Calculated properties

With r²SCAN+rVV10, we obtain for a Si dopant on a Pb site in B1 lead monoselenide a closest silicon–selenium distance, charge state +2 of 2.28 angstrom and a Δr(Si) from the lattice site, q = +2 of 0.82 angstrom.